{"compound": "Sn4Ge7Si", "space_group": "P3m1", "system": "+1.6% biaxial strain in the (0001) plane", "method": "DFT (LDA)", "average volume per atom [Å^3/atom]": 26.1}
{"compound": "ordered Mo0.5W0.5PI", "space_group": "P-6m2, #187", "system": "at 4 GPa", "method": "PBE+D3(BJ)", "DOS near EF (about ±0.2 eV) [states/eV per atom]": 0.584}
{"compound": "CoNi3O4", "space_group": "P2/m, #10", "system": "+0.75% uniaxial strain along [100]", "method": "DFT-PBEsol", "longest center-to-vertex distance in the O coordination polyhedron [angstrom]": 2.092, "mean lateral strain ε_lat [%]": -0.290}
{"compound": "TiSn3S4Te4", "space_group": "C2/m, #12", "method": "DFT-PBEsol", "DOS near EF (about ±0.4 eV) [states/eV per atom]": 0.397}
{"compound": "SrMg2N2", "space_group": "P-3m1", "system": "-2.4% biaxial strain in the (0001) plane", "method": "DFT-PBE", "average volume per atom [Å^3/atom]": 14.2}
{"compound": "AgCo2Sn", "space_group": "Pmm2", "method": "DFT-PBE", "average volume per atom [Å^3/atom]": 15.4}
{"compound": "WAl5", "space_group": "P6322", "system": "+0.8% uniaxial strain along [0001]", "method": "DFT (r2SCAN)", "lattice parameter a [angstrom]": 4.858, "c lattice constant [angstrom]": 8.897, "calculated density [g/cc]": 5.823, "average distance from each atom to its closest neighbor [angstrom]": 2.748, "minimum distance from Al to its nearest neighbors [angstrom]": 2.746, "longest center-to-vertex distance in the Al coordination polyhedron [angstrom]": 2.836, "lab value": "unstrained WAl5 (δ, hexagonal, P63): density 5.71 g/cm³ (X-ray)"}
{"compound": "ordered Hg0.5Zn0.5Te", "space_group": "P3m1, #156", "method": "PET-OMAD-S (machine-learned potential)", "min. optical phonon freq. at Γ (imag. as negative) [cm^-1]": 24.36}
{"compound": "brunogeierite (GeFe2O4)", "system": "spins ferromagnetic", "method": "DFT-PBE", "magnetic moment per atom [μ_B/atom]": 1.14}
{"compound": "ordered Cd0.8Zn0.2Te", "space_group": "Imm2, #44", "method": "DFT-PBE", "average volume per atom [Å^3/atom]": 34.8}
{"compound": "ordered W0.5Mo0.5N", "space_group": "P3m1, #156", "system": "-2.4% biaxial strain in the (0001) plane", "method": "DFT (r2SCAN)", "calculated energy band gap [eV]": 0.00}
{"compound": "ordered BaZr0.5Ti0.5O3", "space_group": "P4/mmm, #123", "method": "DFT-PBE", "remark": "doubtful: it includes the strain energy of another functional's geometry", "formation enthalpy [eV/atom]": -3.16}
{"compound": "Li6MgO4", "space_group": "P63mc, #186", "method": "DFT-PBE", "average volume per atom [Å^3/atom]": 9.3}
{"compound": "NiAgSn8", "space_group": "C222, #21", "method": "vdW-DF-cx", "average volume per atom [Å^3/atom]": 24.5}
{"compound": "ordered PbZr0.5Ti0.5O3", "space_group": "Fm-3m, #225", "system": "on the lattice of Ba2ZrTiO6", "method": "DFT-PBEsol", "average distance from each atom to its closest neighbor [angstrom]": 2.173, "mean distance d_avg of the 12 nearest atoms from the Pb site [angstrom]": 2.883}
{"compound": "Ti3VO8", "space_group": "Immm, #71", "method": "DFT-PBE", "average volume per atom [Å^3/atom]": 10.5}